{"formula": "vitreous Zn2SiO4", "case": "reaction Si-O + HF → Si-F + H-O of one molecule with one Si-O bond, for cleavage of one typical Si–O bond of length 1.63 Å, Si center bound to 4 O, departing O bound to 1 Si and 2 Zn, angles at O of 122° and 129° to the bond", "xc": "r2SCAN+rVV10", "remark": "this method missed its lab check on reaction energies; a learned potential made the glass; other bonds change too; the search is unsure in glasses with a metal", "net reaction energy E_rxn (reference: molecule in vacuum and empty glass matrix, negative values favorable) [eV]": -0.50}
{"formula": "vitreous Si2N2O", "case": "reaction Si-N + H2 → Si-H + H-N of one molecule with one Si-N bond, one scissile bond of 1.88 Å chosen for a low-energy transition state and product, 4 N around the attacked Si, 3 Si around the leaving N at 89° and 156° to the scissile bond", "xc": "rev-vdW-DF2 on r2SCAN+rVV10 geometries", "remark": "the same calculation in r2SCAN+rVV10 missed its lab check on reaction energies; a learned potential made the glass", "net reaction energy E_rxn (reference: molecule in vacuum and empty glass matrix, negative values favorable) [eV]": -0.43}
{"formula": "the reaction WHCl5* → WCl5* + H* on W(110)", "xc": "RPBE//rev-vdW-DF2", "remark": "this method puts whole depositions too far uphill; a pose with a barely broken bond is lower", "ΔE_rxn (species adsorbed separately) [eV]": -1.30}
{"formula": "dissociation of adsorbed H2 into 2 adsorbed H atoms on Mo(111)", "xc": "RPBE//rev-vdW-DF2", "remark": "not checked against measurements", "ΔE_rxn (species adsorbed separately) [eV]": -0.90}
{"formula": "SiH2N(C(CH3)(NCH(CH3)2))(CH(CH3)2)* → iPr-amd* + SiH2* on Co(0001)", "case": "iPr-amd: N,N'-diisopropylacetamidinate", "xc": "r2SCAN+rVV10//rev-vdW-DF2", "remark": "not checked against measurements", "ΔE_rxn (species adsorbed separately) [eV]": -0.04}
{"formula": "loss of a C atom from CH3C* to the Rh(111) surface, leaving CH3* + C*", "xc": "r2SCAN+rVV10//rev-vdW-DF2", "remark": "not checked against measurements; the slab's lower magnetic state isn't used", "ΔE_rxn (species adsorbed separately) [eV]": 0.70}
{"formula": "reaction Al(Me-amd)Cl2* → Al(Me-amd)Cl* + Cl* on Al-terminated RuAl(100)", "case": "Me-amd: N,N'-dimethylacetamidinate", "xc": "r2SCAN+rVV10//rev-vdW-DF2", "remark": "this method puts whole depositions too far uphill", "ΔE_rxn (species adsorbed separately) [eV]": 0.77}
{"formula": "hydroxylated α-cristobalite SiO2(101) (4.9 OH/nm², single silanols)", "case": "etch step (*O)2TiF2 + H2O(g) → (*O)TiF2(OH) + *OH (H2O breaking the Ti-O back bond; once the site has reacted with 1 HF; Ti in place of the reacting Si atom; the site also has a dative bond to *OH), 1.63 nm² supercell", "xc": "HSE06-D3(BJ)//r2SCAN+rVV10", "remark": "not checked against measurements; other bonds change too", "reaction energy ΔE at the best site identified (product minus isolated reactants) [eV]": 0.03}
{"formula": "reaction Ru(EtCp)(dmpd)* → Ru(CH3C(CH)CHC(CH2)CH3)(EtCp)* + H* on Ru(10-15)", "case": "dmpd: 2,4-dimethylpentadienyl", "xc": "rev-vdW-DF2", "remark": "this method puts whole depositions too far uphill", "ΔE_rxn (species adsorbed separately) [eV]": -1.50}
{"formula": "process Hf(NH2)Cl3(a) → Hf(HCl)(NH)Cl2(a) at the Hf/N-terminated HfN(100) surface", "xc": "RPBE//rev-vdW-DF2", "remark": "this method puts whole depositions too far uphill; the program warned about an electronic state", "ΔE_rxn (species adsorbed separately) [eV]": 2.84}
{"formula": "dissociation of adsorbed SiI2CH3 into adsorbed CH3 and SiI2 on the Si-terminated C54 TiSi2(111) surface", "xc": "optB88-vdW//rev-vdW-DF2", "remark": "not checked against measurements", "ΔE_rxn (species adsorbed separately) [eV]": 0.37}
{"formula": "loss of one F atom from adsorbed SiClF to the surface, forming SiCl* and F*, on Si-terminated Mo5Si3(110)", "xc": "RPBE//rev-vdW-DF2", "remark": "not checked against measurements", "ΔE_rxn (species adsorbed separately) [eV]": 0.35}
{"formula": "2×1-reconstructed Si0.5Ge0.5(100) surface, one H per dimer atom", "case": "etch step H(g) → H (on the site's own Si), with the surface's Ge-Si parted (the first reaction of H• near the Si-Ge dimer bond of (*Ge)(*GeH)(*Si)SiH), starting geometry around one Si atom: bonds of 1.49 Å (Si-H), 2.36 Å (Si-Si), 2.40 and 2.45 Å (Si-Ge), in a cell of 1.22 nm²", "xc": "RPBE//r2SCAN+rVV10", "remark": "not checked against measurements; one random arrangement of the alloy", "energy of reaction, separated reactants to product [eV]": -1.01}
{"formula": "a-Al2O3 slab with 7.2 surface OH per nm²", "case": "reaction O-[C4H12NSi]* + MoCp2H2 → O-MoH(C5H5)2* + [C4H12NSi]H (MoCp2H2 = bis(cyclopentadienyl)dihydridomolybdenum) at a full inhibitor layer of bis(dimethylamino)dimethylsilane (bound by SiMe2(NMe2)2 + H* → SiC4H12N* + C2H7N; 1.8 per nm²), less one molecule per cell,, 1.11 nm² surface unit cell", "xc": "HSE06-D3(BJ)//r2SCAN+rVV10", "remark": "not checked against measurements; one patch of a glass that a learned potential made; the slab has a lower form", "energy of the adsorbed products relative to the separated reactants [eV]": 1.56, "net reaction energy with reactants and products at infinite separation [eV]": 1.89}
{"formula": "Ge(001)-(2×1):H surface, apart from the reacting sites", "case": "reaction Ge2H6(g) → GeH3* + GeH3* (dissociative adsorption) at the two atoms of one dimer (bare Ge and bare Ge), surface cell area 2.56 nm²", "xc": "HSE06-D3(BJ)//r2SCAN+rVV10 with a ωB97M-V cluster correction", "remark": "not checked against measurements; other bonds change too; the product isn't quite the equation's", "product energy referenced to the separated reactants [eV]": -0.75}
{"formula": "amorphous HfO2 with 6.7 OH per nm²", "case": "reaction O-H* + Hf(MeCp)2Me2 → O-Hf(MeCp)2Me* + CH4 (Hf(MeCp)2Me2 = dimethylbis(methylcyclopentadienyl)hafnium) at a full inhibitor layer of (dimethylamino)trimethylsilane (bound by SiMe3(NMe2) + H* → SiC3H9* + C2H7N; 2.5 per nm²), 1.19 nm² cell", "xc": "ωB97M-V//r2SCAN+rVV10", "remark": "not checked against measurements; a surface atom is drawn up, over an unknown barrier; one patch of a glass that a learned potential made", "energy of the adsorbed products relative to the separated reactants [eV]": -1.10, "net reaction energy with reactants and products at infinite separation [eV]": -0.85}